compound & space group & method & cohesive energy by AFQMC per volume [eV/Å³] \\
\hline
zircon-type NbBO4 & - & derived from r2SCAN and from AFQMC on cohesion (with the RPA's size correction) & 0.7677 \\
CaB2C6 & Fmm2, no. 42 & derived from r2SCAN and from AFQMC on cohesion (with the RPA's size correction) & 0.591 \\
antifluorite diberyllium carbide & - & derived from r2SCAN and from AFQMC on cohesion (with the RPA's size correction) & 0.7705 \\
Tl2HgSiSe4 & I-42m, no. 121 & derived from r2SCAN and from AFQMC on cohesion (with the RPA's size correction) & 0.1094 \\
antifluorite dilithium oxide & - & derived from r2SCAN and from AFQMC on cohesion (with the RPA's size correction) & 0.5053 \\
thortveitite-type cadmium diarsenate & - & derived from r2SCAN and from AFQMC on cohesion (with the RPA's size correction) & 0.2892 \\
Al2CS & I-42d, no. 122 & derived from r2SCAN and from AFQMC on cohesion (with the RPA's size correction) & 0.3408 \\